Simulation summary

HfZr2 in P6/mmm / SevenNet-0 (machine-learned potential) / average volume per atom 23 A^3/atom
NbHfLaN3 in No. 11 / DFT-r2SCAN / average volume per atom 13 A^3/atom
Ni2Si3 in No. 116 / DFT-r2SCAN / average volume per atom 13 A^3/atom
TiGeSe4 in I41/a / DFT-r2SCAN / average volume per atom 22 A^3/atom
Ru5Y6Mg in No. 71 / MACE-MPA-0 (machine-learned potential) / average volume per atom 21 A^3/atom
Ag3Pt2 in No. 139 / SevenNet-0 (machine-learned potential) / average volume per atom 17 A^3/atom
Sb4P3Se in Pm / DFT-r2SCAN / average volume per atom 25 A^3/atom
Co3FeN in No. 166 / DFT-r2SCAN / average volume per atom 10 A^3/atom
Re2SeTe3 in P-1 / rVV10 / average volume per atom 26 A^3/atom
VGe2O6 in No. 15 / DFT-r2SCAN / average volume per atom 13 A^3/atom
Na2LiRhH6 in Fm-3m / MACE-MPA-0 (machine-learned potential) / average volume per atom 10 A^3/atom
Li6LaCeBi4 in C2/m / DFT-PBEsol / average volume per atom 23 A^3/atom
Cd5ZnB2P2O14 in No. 1 / DFT-r2SCAN / average volume per atom 13 A^3/atom
CoCrP in No. 62 / PET-OMat-S (machine-learned potential) / average volume per atom 11 A^3/atom
Cu4Ca3Si2 in No. 12 / DFT-r2SCAN / average volume per atom 19 A^3/atom
AlZnV4C2 in No. 187 / DFT-r2SCAN / average volume per atom 12 A^3/atom